When SrSn3S4 (strontium tin sulfide) (space group R3) is calculated with r2SCAN+rVV10, the density is 4.50 g/cm³ and the cohesive energy is 4.07 eV/atom.
When CsFeAlH6 (cesium iron aluminum hydride) (space group C2/m) is calculated with r2SCAN+rVV10, the density is 2.94 g/cm³, the energy above competing phases is -13 meV/atom and the cohesive energy is 2.83 eV/atom.
When NiAlSi (space group Cmce) is calculated with r2SCAN meta-GGA, the density is 4.63 g/cm³, the energy above competing phases is 99 meV/atom, the cohesive energy is 4.73 eV/atom and the states at Fermi level is 0.27 per eV per atom.
When AlSiS3 (space group Cmc21) is calculated with optB88-vdW, the density is 2.56 g/cm³ and the energy above competing phases is 32 meV/atom.
When Y4C2F (space group Imma) is calculated with r2SCAN meta-GGA, the density is 4.98 g/cm³, the energy above competing phases is 39 meV/atom, the cohesive energy is 5.85 eV/atom and the states at Fermi level is 0.40 per eV per atom.
When intermetallic ScTiV2 (space group Fm-3m) is calculated with DFT (PBEsol), the density is 4.83 g/cm³ and the states at Fermi level is 0.72 per eV per atom.
When Zr6NbN8 (zirconium niobium nitride) (space group Cmmm) is calculated with r2SCAN meta-GGA, the density is 6.70 g/cm³, the energy above competing phases is 38 meV/atom, the cohesive energy is 7.02 eV/atom and the states at Fermi level is 0.29 per eV per atom.
We ran r2SCAN+rVV10 on CsGaTe2 (cesium gallium telluride) (space group C2/c) and found that its density is 4.89 g/cm³, its energy above competing phases is -63 meV/atom and its cohesive energy is 3.10 eV/atom.
When Y2Mo3O12 (space group C2/c) is calculated with r2SCAN meta-GGA, the density is 4.80 g/cm³, the energy above competing phases is -16 meV/atom and the cohesive energy is 6.21 eV/atom. When Y2Mo3O12 (tetragonal, P-421m) is measured, the density is 4.79 g/cm³.
When Gd2Te2O7 (space group Fd-3m) is calculated with r2SCAN meta-GGA, the density is 7.26 g/cm³, the energy above competing phases is 238 meV/atom and the cohesive energy is 5.10 eV/atom.
When intermetallic RuCuAl3 (space group P3m1) is calculated with r2SCAN meta-GGA, the density is 5.39 g/cm³, the energy above competing phases is 100 meV/atom, the cohesive energy is 4.65 eV/atom and the states at Fermi level is 0.39 per eV per atom.
When Fe5TiO9 (space group Cc) is calculated with r2SCAN meta-GGA, the density is 5.15 g/cm³, the energy above competing phases is 18 meV/atom and the cohesive energy is 5.55 eV/atom.
When LiNbWO6 (lithium niobium tungsten oxide) (space group R3) is calculated with r2SCAN meta-GGA, the density is 5.98 g/cm³ and the cohesive energy is 6.24 eV/atom.
We ran r2SCAN meta-GGA on Zr2B2N (space group P-6m2) and found that its density is 6.48 g/cm³, its energy above competing phases is 165 meV/atom, its cohesive energy is 6.96 eV/atom and its states at Fermi level is 0.26 per eV per atom.
When BaCdOS (space group P63mc) is calculated with r2SCAN meta-GGA, the density is 5.17 g/cm³, the energy above competing phases is -45 meV/atom and the cohesive energy is 4.12 eV/atom.
When tetragonal Zr2Fe is calculated with r2SCAN meta-GGA, the density is 6.94 g/cm³, the energy above competing phases is 112 meV/atom, the cohesive energy is 5.34 eV/atom and the states at Fermi level is 1.25 per eV per atom.